Calculated properties

crystal; symmetry; theory; result
Mg₃₀CrTiO₃₂; P4/mmm, #123; r2SCAN+U; "electron density of states mass 7.9 m_e; effective density of conduction states at 300 K 5.6e+20 per cm³; distance to the next conduction band of its spin 0.16 eV; distance to the conduction bottom of the other spin 0.16 eV; hole density of states mass 20 m_e; effective density of valence states at 300 K 2.2e+21 per cm³"
Sr₃Al₄Si₂; C2/m, #12; r²SCAN; states at the Fermi level 0.32 per eV per atom
Rb₂CaMnCl₆; Fm3̄m, #225; r2SCAN+U+rVV10; net magnetic moment 0.00 μB/atom
BiAlO3; P4mm; r²SCAN; "mean Bader basin volume (Bi) 17.2 Å³; mean Bader basin volume (Al) 3.4 Å³; mean Bader basin volume (O) 12.8 Å³"
C₁₀H₁₄MnO₉; P1̄, #2; r2SCAN+rVV10 shifted to the HSE06 gap; "onset of direct absorption at 1 per μm 5.37 eV; calculated onset above band gap 0.76 eV; onset of direct absorption at 10 per μm 5.86 eV; direct absorption at 589 nm 0.00 per μm; efficiency of an ideal solar cell 0.5 μm thick by direct absorption 0.0 %"
Cs2CuMoS4; Fddd; r2SCAN+rVV10; calculated least direct gap 0.31 eV
La₃Zn₄In₂; C2/m, #12; r²SCAN; "electrons per atom (filled shells, La 5d) 2.5; band centre from the Fermi level (filled shells, La 5d) -1.83 eV; electrons per atom (filled shells, La 4f) 0.1; band centre from the Fermi level (filled shells, La 4f) -1.17 eV; electrons per atom (filled shells, Zn 3d) 9.9; band centre from the Fermi level (filled shells, Zn 3d) -7.24 eV"
C₂₄H₂₂FeN₄O₂; P1̄, #2; HSE; calculated band gap 4.39 eV